| formula | space group | system | theory | remark | result |
|---|---|---|---|---|---|
| InZnMoF6 | P312 | neutral Zn interstitial, supercell size: 27 atoms | LDA | - | net spin magnetic moment per cell 9 Bohr magnetons; maximum spin magnetic moment on a single atom 2.375 Bohr magnetons |
| stannite copper manganese tin selenide | - | Pb substituting for Sn, 1/4 substitution | HSE06 | - | net spin magnetic moment per cell 19.5 Bohr magnetons; maximum spin magnetic moment on a single atom 4.492 Bohr magnetons |
| CdMg2Se3 | Cc | P substituting for Se (site 2 of 3), 1/18 substitution | HLE17 | - | net spin magnetic moment per cell 0.994 Bohr magnetons; maximum spin magnetic moment on a single atom 0.367 Bohr magnetons |
| AgKCsSb | P21/m | neutral Sb interstitial, supercell size: 32 atoms | LDA | - | net spin magnetic moment per cell 0.916 Bohr magnetons; maximum spin magnetic moment on a single atom 0.118 Bohr magnetons |
| CrTi4C2N3 | R3m | S substituting for N (site 1 of 3), 1/12 substitution | r2SCAN | doubtful | net spin magnetic moment per cell 8.862 Bohr magnetons |
| 1T-TiS2 | P-3m1 | Ru substituting for Ti, 1 in 9 | r²SCAN+rVV10 | doubtful: the moment doesn't fit the electron count, so bands are partly filled on this k-mesh | net spin magnetic moment per cell 1.709 Bohr magnetons; maximum spin magnetic moment on a single atom 0.953 Bohr magnetons |
| KPO2H2 | C2/c | neutral H-site vacancy, supercell size: 24 atoms | BLYP | - | net spin magnetic moment per cell 1 Bohr magnetons; maximum spin magnetic moment on a single atom 0.506 Bohr magnetons |
| Sr3GeO5 | P-43m | Bi substituting for Ge, 1/4 substitution | r2SCAN | - | net spin magnetic moment per cell 1 Bohr magnetons; maximum spin magnetic moment on a single atom 0.185 Bohr magnetons |
| Ca2CoTeO6 | P21/c | neutral O vacancy (site 1 of 3), 40-atom cell | PBEsol | - | net spin magnetic moment per cell 12 Bohr magnetons; maximum spin magnetic moment on a single atom 2.477 Bohr magnetons |
| CaRb2Br4 | C2/m | S substituting for Br (next to 2 Ca), 1/20 substitution | WC | - | net spin magnetic moment per cell 1 Bohr magnetons; maximum spin magnetic moment on a single atom 0.851 Bohr magnetons |
| wurtz-stannite CdCu2SiS4 | - | Ga substituting for Cd, 1/4 substitution | r²SCAN+D3(BJ) | - | net spin magnetic moment per cell 1 Bohr magnetons; maximum spin magnetic moment on a single atom 0.243 Bohr magnetons |
| RuCoSr3O6 | R-3c | Ta substituting for Ru, 1/4 substitution | SCAN+rVV10 | - | net spin magnetic moment per cell 17 Bohr magnetons; maximum spin magnetic moment on a single atom 2.550 Bohr magnetons |